DFT results

Mg6IrBi2 [#189] by r2SCAN => electrons per atom (filled shells, Ir 5d) 8.9, band centre from the Fermi level (filled shells, Ir 5d) -2.06 eV, electrons per atom (filled shells, Bi 6s) 1.9, band centre from the Fermi level (filled shells, Bi 6s) -11.08 eV, electrons per atom (filled shells, Bi 6p) 4.7, band centre from the Fermi level (filled shells, Bi 6p) -2.57 eV
YAu4Al2 [Pnma] by r2SCAN => electrons per atom (filled shells, Y 4d) 2.2, band centre from the Fermi level (filled shells, Y 4d) -2.91 eV, electrons per atom (filled shells, Au 5d) 9.6, band centre from the Fermi level (filled shells, Au 5d) -5.16 eV, electrons per atom (filled shells, Al 3p) 2.5, band centre from the Fermi level (filled shells, Al 3p) -3.82 eV
BaIn2Sn8 [#12] by r2SCAN => electrons per atom (filled shells, Ba 5p) 6.0, band centre from the Fermi level (filled shells, Ba 5p) -14.65 eV, electrons per atom (filled shells, In 5s) 1.4, band centre from the Fermi level (filled shells, In 5s) -4.60 eV, electrons per atom (filled shells, In 5p) 1.6, band centre from the Fermi level (filled shells, In 5p) -3.77 eV
Zr3CoGe3 [#12] by r2SCAN => electrons per atom (filled shells, Zr 4d) 3.1, band centre from the Fermi level (filled shells, Zr 4d) -2.26 eV, electrons per atom (filled shells, Co 3d) 7.9, band centre from the Fermi level (filled shells, Co 3d) -1.84 eV, electrons per atom (filled shells, Ge 4s) 1.3, band centre from the Fermi level (filled shells, Ge 4s) -9.33 eV
C15 HfCo2 by r2SCAN => electrons per atom (filled shells, Hf 5d) 3.2, band centre from the Fermi level (filled shells, Hf 5d) -2.81 eV, electrons per atom (filled shells, Co 3d) 7.8, band centre from the Fermi level (filled shells, Co 3d) -2.53 eV
GaZr4N3 [#194] by r2SCAN => electrons per atom (filled shells, Ga 4s) 1.2, band centre from the Fermi level (filled shells, Ga 4s) -6.17 eV, electrons per atom (filled shells, Ga 4p) 2.2, band centre from the Fermi level (filled shells, Ga 4p) -2.44 eV, electrons per atom (filled shells, Zr 4d) 2.6, band centre from the Fermi level (filled shells, Zr 4d) -3.55 eV
Y2Mg3Rh2 [#12] by r2SCAN => electrons per atom (filled shells, Y 4d) 2.1, band centre from the Fermi level (filled shells, Y 4d) -2.08 eV, electrons per atom (filled shells, Rh 4d) 8.7, band centre from the Fermi level (filled shells, Rh 4d) -2.34 eV
La7Rh17P12 [C2/m] by r2SCAN => electrons per atom (filled shells, P 3p) 3.5, band centre from the Fermi level (filled shells, P 3p) -4.61 eV